Computed values

transition-state theory on rev-vdW-DF2 with r2SCAN+rVV10's prefactor run on single Ta adatom on monolayer h-BN under 1.5% of biaxial tension (remark: the same calculation in r2SCAN+rVV10 missed its lab check on barriers; functionals disagree on its spin) finished: rate per path of hopping in the easiest direction (25 °C) = 2.7e+09 s⁻¹, rate per path of hopping in the easiest direction (100 °C) = 7.5e+09 s⁻¹
optB88-vdW//rev-vdW-DF2 run on reaction Hf(N(CH3)2)3Cp(g) + 1/2 Si2Cl6(g) → HfSi(s) + 4 C2H4(g) + 3 HCN(g) + 1/2 H2(g) + 3 HCl(g) (remark: this method missed its lab check, putting depositions too far uphill) finished: electronic reaction energy = 10.60 eV, reaction free energy with each gas at 1 bar (200 °C) = 3.22 eV, reaction free energy with each gas at 1 bar (300 °C) = 1.88 eV, reaction free energy with each gas at 1 bar (400 °C) = 0.54 eV
r²SCAN run on tungstia (WO3) (space group No. 14), bromine replacing oxygen, on the 4e site with 2 W neighbours at a mean 1.97 Å finished: distance from the Br atom to its nearest neighbour, O (charge +5) = 1.85 Å, displacement of the Br atom from the lattice site (charge +5) = 1.77 Å, distance from the Br atom to its nearest neighbour, O (charge +3) = 2.05 Å, displacement of the Br atom from the lattice site (charge +3) = 1.21 Å, distance from the Br atom to its nearest neighbour, W (charge +1) = 2.47 Å, displacement of the Br atom from the lattice site (charge +1) = 0.76 Å
transition-state theory on HSE06-D3(BJ)//r2SCAN+rVV10 with a CCSD(T) cluster correction run on (101) surface of α-cristobalite SiO2 with 4.9 Q³ silanols per nm², reaction O-H* + Ge2H6 → O-GeH3* + GeH4 (first ligand exchange; GeH3 = germyl), 1.63 nm² cell (remark: r2SCAN+rVV10 missed its lab check on barriers) finished: log10 of the rate constant of crossing the barrier in s⁻¹ (from the adsorbed state, 300 °C) = -7.0, log10 of the rate constant of crossing the barrier in s⁻¹ (from the adsorbed state, 400 °C) = -4.3